First-principles data

At the r²SCAN level, YCr(BO3)2 (R-3) (remark: not an altermagnet) shows a maximum spin polarization of the current over all directions of 0.00 %, a largest altermagnetic band splitting of 0.00 eV and a mean altermagnetic spin-splitting energy ⟨ΔE⟩ of 0.000 eV.
At the r²SCAN level, antiperovskite Co3CuN (remark: not an altermagnet) shows a maximum spin polarization of the current over all directions of 0.00 %, a largest altermagnetic band splitting of 0.00 eV and a mean altermagnetic spin-splitting energy ⟨ΔE⟩ of 0.000 eV.
At the r2SCAN+U level, Li5Cu2Fe5O12 (C2) (remark: not an altermagnet) shows a maximum spin polarization of the current over all directions of 0.00 %, a largest altermagnetic band splitting of 0.00 eV and a mean altermagnetic spin-splitting energy ⟨ΔE⟩ of 0.000 eV.
According to r²SCAN, CeMnH4 (Cmcm) (remark: not an altermagnet) has a maximum spin polarization of the current over all directions of 0.00 %, a largest altermagnetic band splitting of 0.00 eV and a mean altermagnetic spin-splitting energy ⟨ΔE⟩ of 0.000 eV.
According to r2SCAN+U, Ni4O(PO4)2 (P2_1/c) (remark: not an altermagnet) has a maximum spin polarization of the current over all directions of 0.00 %, a largest altermagnetic band splitting of 0.00 eV and a mean altermagnetic spin-splitting energy ⟨ΔE⟩ of 0.000 eV.
According to r²SCAN, MnGa2 (P4/mmm) (remark: not an altermagnet) has a maximum spin polarization of the current over all directions of 0.00 %, a largest altermagnetic band splitting of 0.00 eV and a mean altermagnetic spin-splitting energy ⟨ΔE⟩ of 0.000 eV.
According to r2SCAN+U, Cu5FeO8 (F-43m) (remark: not an altermagnet) has a maximum spin polarization of the current over all directions of 0.00 %, a largest altermagnetic band splitting of 0.00 eV and a mean altermagnetic spin-splitting energy ⟨ΔE⟩ of 0.000 eV.
According to r²SCAN, Co4Ga3Ge (R3) (remark: not an altermagnet) has a maximum spin polarization of the current over all directions of 0.00 %, a largest altermagnetic band splitting of 0.00 eV and a mean altermagnetic spin-splitting energy ⟨ΔE⟩ of 0.000 eV.
According to r2SCAN+U, alpha-Sr2VO4 (I4/mmm) (remark: not an altermagnet) has a maximum spin polarization of the current over all directions of 0.00 %, a largest altermagnetic band splitting of 0.00 eV and a mean altermagnetic spin-splitting energy ⟨ΔE⟩ of 0.000 eV.
At the r2SCAN+U level, Ni3(PO4)(P2O7) (P2_1/c) (remark: not an altermagnet) shows a maximum spin polarization of the current over all directions of 0.00 %, a largest altermagnetic band splitting of 0.00 eV and a mean altermagnetic spin-splitting energy ⟨ΔE⟩ of 0.000 eV.
According to r²SCAN, Mn3Fe (Pmmm) (remark: not an altermagnet) has a maximum spin polarization of the current over all directions of 0.00 %, a largest altermagnetic band splitting of 0.00 eV and a mean altermagnetic spin-splitting energy ⟨ΔE⟩ of 0.000 eV.
At the r2SCAN+U level, Cu5MgO8 (I-4m2) (remark: not an altermagnet) shows a maximum spin polarization of the current over all directions of 0.00 %, a largest altermagnetic band splitting of 0.00 eV and a mean altermagnetic spin-splitting energy ⟨ΔE⟩ of 0.000 eV.
At the r2SCAN+U level, Bi2VO5 (C2/c) (remark: not an altermagnet) shows a maximum spin polarization of the current over all directions of 0.00 %, a largest altermagnetic band splitting of 0.00 eV and a mean altermagnetic spin-splitting energy ⟨ΔE⟩ of 0.000 eV.
At the r²SCAN level, ThCu4Hg (F-43m) (remark: not an altermagnet) shows a maximum spin polarization of the current over all directions of 0.00 %, a largest altermagnetic band splitting of 0.00 eV and a mean altermagnetic spin-splitting energy ⟨ΔE⟩ of 0.000 eV.
At the r²SCAN level, Sc3Co8Sn (R3m) (remark: not an altermagnet) shows a maximum spin polarization of the current over all directions of 0.00 %, a largest altermagnetic band splitting of 0.00 eV and a mean altermagnetic spin-splitting energy ⟨ΔE⟩ of 0.000 eV.
At the r2SCAN+U level, K2Cu(CO3)2 (Fdd2) (remark: not an altermagnet) shows a maximum spin polarization of the current over all directions of 0.00 %, a largest altermagnetic band splitting of 0.00 eV and a mean altermagnetic spin-splitting energy ⟨ΔE⟩ of 0.000 eV.